Calculated properties

With r2SCAN meta-GGA, we obtain for an O atom (bonded to 1 In and 2 Ga; 4.00 Å from the defect) at interstitial H (charge +1; as a hydroxyl; nearest metals Zn at 2.5 Å, Zn at 2.5 Å, In at 2.6 Å, Zn at 2.7 Å and Ga at 3.1 Å) in amorphous InGaZnO4 (remark: not checked against measurements; a learned potential made the glass; includes a lasting rearrangement of the glass; without the cell's charged background, about 0.2 eV higher per unit of positive charge; with the core hole its sign may differ) an O 1s XPS binding energy shift (initial-state approximation) referenced to the mean of all O sites in the defect-free film of 0.15 eV and a defect-induced initial-state shift in the O 1s binding energy of the same atom of 0.05 eV.